{"formula": "orthorhombic V₃WIr₄", "sg": "Imm2", "xc": "r2SCAN meta-GGA", "mean distance from W to its 11 nearest neighbours [Å]": 2.678}